Computed values

formula  symmetry  system  theory  remark  result
monoclinic CoAlSi  P2$_1$/m  point defect $\mathrm{Cu_{Co}}$, 1 in 12  PBEsol  -  density of states within about 0.4 eV of the Fermi level 0.456 states/eV per atom
monoclinic ordered In$_{0.2}$Al$_{0.8}$As$_{0.4}$Sb$_{0.6}$(010) slab  Cm  8.5 Å film  HSE06  -  surface energy 0.57 J/m²
hexagonal BaCdOS(11-20) slab  P6$_3$mc  6.3 Å film  r2SCAN  -  surface energy 0.61 J/m²
trigonal Li$_2$UN$_2$(11-20) slab  P-3m1  6.9 Å film  mBEEF  -  work function 2.60 eV
cubic ordered Ta$_{0.5}$Nb$_{0.5}$W  Fm-3m  -  HISS  -  density of states within about 0.2 eV of the Fermi level 0.668 states/eV per atom; mean Fermi velocity 7.335 10⁵ m/s
cubic Ti$_6$CSb$_2$  Fm-3m  -  r2SCAN  -  density of states within about 0.2 eV of the Fermi level 0.936 states/eV per atom
hexagonal Hf$_3$Ir$_3$GaGe$_2$(10-10) slab  P-62m  22.5 Å film  HSE06  doubtful: it includes the strain energy of another functional's geometry  surface energy 2.72 J/m²
hexagonal TaTiPtAl$_3$  P6$_3$mc  -  PET-OMat-S (machine-learned potential)  -  transverse speed of sound in a polycrystal 3.107 km/s; elastic Debye temperature 411.1 K
cubic PtAg$_3$  Pm-3m  -  LDA  -  density of states within about 0.4 eV of the Fermi level 0.369 states/eV per atom
Fe2Co2Al7  C2/m  -  HSE06  -  density of states within about 0.4 eV of the Fermi level 0.160 states/eV per atom; spin polarisation near the Fermi level 12.96 %; largest spin moment on one atom 2.376 μB
orthorhombic potassium metaniobate  -  -  HSE06  -  computed widest gap near the Fermi level 3.612 eV; computed gap between filled and empty levels 3.612 eV
hexagonal Ba$_2$Al(10-10) slab  P-62m  15.2 Å film  r2SCAN  -  work function 2.14 eV
rhombohedral NiAgCu$_3$  R3m  -  EAM (force field)  -  shear modulus (Hill average) 28.36 GPa; Young's modulus (Hill average) 78.78 GPa; elastic constant C11 157.9 GPa; elastic constant C12 93.00 GPa; elastic constant C13 87.24 GPa; elastic constant C33 220.5 GPa
RhCu2  P-3m1  Ag substituting for Rh, 1 in 9  r2SCAN+rVV10  -  density of states within about 0.4 eV of the Fermi level 0.660 states/eV per atom
orthorhombic Au$_3$Ag$_2$In(100) slab  Pmmn  9.6 Å film  r2SCAN+SOC  -  density of states within about 0.2 eV of the Fermi level 0.322 states/eV per atom
monoclinic MnZrS$_3$(100) slab  P2$_1$/m  13.9 Å film  HSE03  -  magnetic moment 0.96 μB per atom